Si-F cleavage by OH⁻(aq) in Si(OH)$_3$-F, 4 further explicit waters, etchant at 1 mol/L, an alternative to the lowest path found, associative path | LC-ωPBE-D3(BJ)/SMD//B3LYP-D4 (remark: this method missed its lab check) | Gibbs energy barrier at 25 °C (largest rise from the reactants or any minimum reached first): 53.0 kJ/mol
the aqueous cleavage of the Si-H bond of SiH3-H by F⁻ with NH4⁺, 3 further explicit waters, etchant at 1 mol/L, its parts already together, associative path | DLPNO-CCSD(T)/CBS//B3LYP-D4 plus ωB97M-V/SMD solvation (remark: this method missed its lab check) | Gibbs energy barrier at 25 °C (largest rise from the reactants or any minimum reached first): 92.8 kJ/mol | log10 of the Eyring rate per bond in s⁻¹ (25 °C, 1 mol/L of preassociated etchant): -3.5
the aqueous cleavage of the Ga-O bond of GaF2(H2O)-OGa(OH)2(H2O) (a cluster model of Ga2O3) by H3PO4, 3 further explicit waters, etchant at 1 mol/L, a path on which the metal first binds the new group | r2SCAN-D4/SMD//B3LYP-D4 (remark: this method missed its lab check; the metal has fewer neighbors than in many solids, so may react far more easily than its film; the metal may hold too few waters; ωB97M-V's barriers on metals are below measured ones; forms with a further bridge, which can be much lower, were left out) | Gibbs energy barrier at 25 °C (largest rise from the reactants or any minimum reached first): 31.7 kJ/mol | log10 of the Eyring rate per bond in s⁻¹ (25 °C, 1 mol/L of etchant): 7.2
aqueous HF attack on the Si-H bond of Si(SiH$_3$)$_2$(OH)-H, a cluster model of silicon, in the presence of H$_3$O⁺, 3 further explicit waters, etchant at 1 mol/L, its parts already together, an alternative to the lowest path found, associative path | r2SCAN-D4/SMD//B3LYP-D4 (remark: this method missed its lab check) | Gibbs energy barrier at 25 °C (largest rise from the reactants or any minimum reached first): 71.8 kJ/mol
splitting of Si(CH$_3$)(NH$_2$)$_2$-NHSiH$_3$ (model cluster for SiCN) at its Si–N bond by the OH⁻ anion together with the N(CH$_3$)$_4$⁺ cation in aqueous medium, 3 further explicit waters, etchant at 1 mol/L, its parts already together, an alternative to the lowest path found, associative path | PBE0-D3(BJ)/SMD//B3LYP-D4 (remark: this method missed its lab check; ωB97M-V's Si-N barriers are far below those from measured etch rates) | Gibbs energy barrier at 25 °C (largest rise from the reactants or any minimum reached first): 84.9 kJ/mol
wet-etch step in which HF and H$_3$O⁺ in water jointly break the Si-N bond of the SiCN cluster model SiF$_3$-N(CH$_3$)$_2$, 3 further explicit waters, etchant at 1 mol/L, its parts already together, an alternative to the lowest path found, associative path | ωB97M-V/C-PCM//B3LYP-D4 (remark: this method missed its lab check; ωB97M-V's Si-N barriers are far below those from measured etch rates) | Gibbs energy barrier at 25 °C (largest rise from the reactants or any minimum reached first): 77.0 kJ/mol
OH⁻-induced splitting of Si(OH)F$_2$-OSiH$_3$ (SiO$_2$ model cluster) at its Si–O bond under aqueous conditions, 2 further explicit waters, etchant at 1 mol/L, associative path | r2SCAN-D4/SMD//B3LYP-D4 (remark: this method missed its lab check) | Gibbs energy barrier at 25 °C (largest rise from the reactants or any minimum reached first): 47.5 kJ/mol | log10 of the Eyring rate per bond in s⁻¹ (25 °C, 1 mol/L of etchant): 4.5
the aqueous cleavage of the Si-Ge bond of SiF3-Ge(SiH3)3 (a cluster model of SiGe) by water, 3 further explicit waters, in pure water, associative path | ωB97M-V/C-PCM//B3LYP-D4 (remark: this method missed its lab check; ωB97M-V's barriers for Ge and SiGe are far above those from measured etch rates) | Gibbs energy barrier at 25 °C (largest rise from the reactants or any minimum reached first): 77.0 kJ/mol | log10 of the Eyring rate per bond in s⁻¹ (25 °C, in pure water): -0.7
the aqueous cleavage of the Ge-Si bond of GeH(SiH3)2-SiH3 (a cluster model of SiGe) by water (helped by NH3), 3 further explicit waters, etchant at 1 mol/L, direct path with no adduct | PBE0-D3(BJ)/SMD//B3LYP-D4 (remark: this method missed its lab check; ωB97M-V's barriers for Ge and SiGe are far above those from measured etch rates) | Gibbs energy barrier at 25 °C (largest rise from the reactants or any minimum reached first): 166.0 kJ/mol | log10 of the Eyring rate per bond in s⁻¹ (25 °C, 1 mol/L of etchant): -16.3
cleavage of the Zr–O bond by aqueous F⁻ in the Zr(OH)$_3$-OZr(OH)$_3$ cluster model of ZrO$_2$, 2 further explicit waters, etchant at 1 mol/L, a path on which the metal first binds the new group | PBE0-D3(BJ)/SMD//B3LYP-D4 (remark: this method missed its lab check; the metal has fewer neighbors than in many solids, so may react far more easily than its film; the metal may hold too few waters; ωB97M-V's barriers on metals are below measured ones; forms with a further bridge, which can be much lower, were left out) | Gibbs energy barrier at 25 °C (largest rise from the reactants or any minimum reached first): 46.0 kJ/mol | log10 of the Eyring rate per bond in s⁻¹ (25 °C, 1 mol/L of etchant): 4.7
H$_3$PO$_4$ cleavage of the Si-O bond in Si(CH$_2$OH)(OH)$_2$-OSiH$_3$, a cluster model of a low-k film or silane monolayer, in aqueous solution, 3 further explicit waters, etchant at 1 mol/L, associative path | PBE0-D3(BJ)/SMD//B3LYP-D4 (remark: this method missed its lab check) | Gibbs energy barrier at 25 °C (largest rise from the reactants or any minimum reached first): 59.7 kJ/mol | log10 of the Eyring rate per bond in s⁻¹ (25 °C, 1 mol/L of etchant): 2.3
aqueous-phase hydrolysis of the Si-O linkage by water in the Si(OH)$_2$F-OSi(OH)$_3$ cluster representing SiO$_2$, 2 further explicit waters, in pure water, an alternative to the lowest path found, associative path | ωB97M-V/SMD//B3LYP-D4 (remark: this method missed its lab check) | Gibbs energy barrier at 25 °C (largest rise from the reactants or any minimum reached first): 59.0 kJ/mol
aqueous Si-N acid hydrolysis of SiF$_3$-NHSiH$_3$ (SiN cluster model) with H$_3$O⁺, no further explicit waters, etchant at 1 mol/L, associative path | LC-ωPBE-D3(BJ)/SMD//B3LYP-D4 (remark: this method missed its lab check; with so few waters the barrier may be far off; ωB97M-V's Si-N barriers are far below those from measured etch rates) | Gibbs energy barrier at 25 °C (largest rise from the reactants or any minimum reached first): 97.5 kJ/mol | log10 of the Eyring rate per bond in s⁻¹ (25 °C, 1 mol/L of etchant): -4.3
hydrolytic cleavage of the silicon–oxygen bond of the SiO$_2$ model compound SiF$_3$-OSiH$_3$ by H$_3$O⁺ in aqueous acid, 2 further explicit waters, etchant at 1 mol/L, associative path | PBE0-D3(BJ)/SMD//B3LYP-D4 (remark: this method missed its lab check; probably too high, as the hydronium must stay beside the bond) | Gibbs energy barrier at 25 °C (largest rise from the reactants or any minimum reached first): 66.9 kJ/mol | log10 of the Eyring rate per bond in s⁻¹ (25 °C, 1 mol/L of etchant): 1.1
the aqueous cleavage of the Si-O bond of SiF3-OSiH3 (a cluster model of SiO2) by water (helped by H2PO4⁻), 3 further explicit waters, etchant at 1 mol/L, associative path | ωB97M-V/SMD//B3LYP-D4 (remark: this method missed its lab check; another of the molecules may react from a side branch more easily) | Gibbs energy barrier at 25 °C (largest rise from the reactants or any minimum reached first): 47.8 kJ/mol | log10 of the Eyring rate per bond in s⁻¹ (25 °C, 1 mol/L of etchant): 4.4
the aqueous cleavage of the Ge-Ge bond of Ge(GeH3)2(OH)-GeH3 (a cluster model of germanium) by HF2⁻ with NH4⁺, 3 further explicit waters, etchant at 1 mol/L, its parts already together, an alternative to the lowest path found, associative path | LC-ωPBE-D3(BJ)/SMD//B3LYP-D4 (remark: this method missed its lab check; rough, as a constrained structure stands in for a saddle; ωB97M-V's barriers for Ge and SiGe are far above those from measured etch rates) | Gibbs energy barrier at 25 °C (largest rise from the reactants or any minimum reached first): 155.9 kJ/mol
Ge–H bond oxidation in GeH$_3$-H by aqueous ClO⁻, 3 further explicit waters, etchant at 1 mol/L, one-step oxidation | r2SCAN-D4/SMD//B3LYP-D4 (remark: this method missed its lab check; B3LYP-D4 and ωB97M-V disagree, so the saddle may be misplaced; only the oxidant's O transfer was searched, and its Cl transfer may be much faster; ωB97M-V's barriers for Ge and SiGe are far above those from measured etch rates) | Gibbs energy barrier at 25 °C (largest rise from the reactants or any minimum reached first): 80.7 kJ/mol | log10 of the Eyring rate per bond in s⁻¹ (25 °C, 1 mol/L of etchant): -1.3
aqueous oxidation of the Si-Si bond of Si(OH)-Si at a corner of a ten-atom cage cut from silicon and capped with H, as on a (111) face (a cluster model of silicon) by H2O2 with F⁻, 3 further explicit waters, etchant at 1 mol/L, its parts already together, multistep oxidation | PBE0-D3(BJ)/SMD//B3LYP-D4 (remark: this method missed its lab check) | Gibbs energy barrier at 25 °C (largest rise from the reactants or any minimum reached first): 63.1 kJ/mol | log10 of the Eyring rate per bond in s⁻¹ (25 °C, 1 mol/L of preassociated etchant): 1.7
Ge-Si bond oxidation in an aqueous medium with H$_2$SO$_5$ as the oxidizing agent (SiGe represented by a GeH(SiH$_3$)(OH)-SiH$_3$ cluster), 3 further explicit waters, etchant at 1 mol/L, its parts already together, an alternative to the lowest path found, multistep oxidation | ωB97M-V/C-PCM//B3LYP-D4 (remark: this method missed its lab check; ωB97M-V's barriers for Ge and SiGe are far above those from measured etch rates) | Gibbs energy barrier at 25 °C (largest rise from the reactants or any minimum reached first): 92.1 kJ/mol
the aqueous cleavage of the Ge-Si bond of Ge(SiH3)3-SiH3 (a cluster model of SiGe) by NH2O⁻, 3 further explicit waters, etchant at 1 mol/L, an alternative to the lowest path found, direct path with no adduct | ωB97M-V/SMD//B3LYP-D4 (remark: this method missed its lab check; ωB97M-V's barriers for Ge and SiGe are far above those from measured etch rates) | Gibbs energy barrier at 25 °C (largest rise from the reactants or any minimum reached first): 146.1 kJ/mol
NH$_3$-assisted Si(NHSiH$_3$)(NH$_2$)$_2$-NH$_2$ + H2O reaction (aqueous Si–N cleavage, silicon nitride cluster model), 3 further explicit waters, etchant at 1 mol/L, associative path | LC-ωPBE-D3(BJ)/SMD//B3LYP-D4 (remark: this method missed its lab check; ωB97M-V's Si-N barriers are far below those from measured etch rates) | Gibbs energy barrier at 25 °C (largest rise from the reactants or any minimum reached first): 65.1 kJ/mol | log10 of the Eyring rate per bond in s⁻¹ (25 °C, 1 mol/L of etchant): 1.4
breaking of the Si-O bond in a cluster model of SiGe, SiH(GeH$_3$)$_2$-OH, on reaction with HF in the aqueous phase, 3 further explicit waters, etchant at 1 mol/L, associative path | PBE0-D3(BJ)/SMD//B3LYP-D4 (remark: this method missed its lab check) | Gibbs energy barrier at 25 °C (largest rise from the reactants or any minimum reached first): 57.1 kJ/mol | log10 of the Eyring rate per bond in s⁻¹ (25 °C, 1 mol/L of etchant): 2.8
wet-etch step in which HF and H$_3$O⁺ in water jointly break the Sc-N bond of the ScN cluster model ScF$_2$(H$_2$O)-NHSc(OH)$_2$(H$_2$O), 3 further explicit waters, etchant at 1 mol/L, its parts already together, a path on which the metal first binds the new group | PBE0-D3(BJ)/SMD//B3LYP-D4 (remark: this method missed its lab check; the metal has fewer neighbors than in many solids, so may react far more easily than its film; the metal may hold too few waters; ωB97M-V's barriers on metals are below measured ones; forms with a further bridge, which can be much lower, were left out) | Gibbs energy barrier at 25 °C (largest rise from the reactants or any minimum reached first): 48.7 kJ/mol | log10 of the Eyring rate per bond in s⁻¹ (25 °C, 1 mol/L of preassociated etchant): 4.3
aqueous-phase reaction of F⁻ with Si(OH)$_3$-Si(SiH$_3$)$_3$ (Si cluster model) that breaks the Si-Si bond, 3 further explicit waters, etchant at 1 mol/L, associative path | r2SCAN-D4/SMD//B3LYP-D4 (remark: this method missed its lab check) | Gibbs energy barrier at 25 °C (largest rise from the reactants or any minimum reached first): 38.6 kJ/mol | log10 of the Eyring rate per bond in s⁻¹ (25 °C, 1 mol/L of etchant): 6.0